First-principles data

transfer of SiH from adsorbed cyclo[CH(SiH)CHCHCHCH] to the Ni-terminated (100) face of δ-Ni2Si (axis order b < a < c) to leave adsorbed Cp / rev-vdW-DF2 (remark: this method missed its lab check) / barrier height from the adsorbed reactant to the transition state 0.62 eV
wurtzite GaN (P63mc), Fe on Ga's site next to interstitial H, charge 0, Cs symmetry, local vibrational mode: the highest of 4, mainly a stretch of N-H / HSE06 at r2SCAN's lattice / harmonic wavenumber ν̃ 3395 cm-1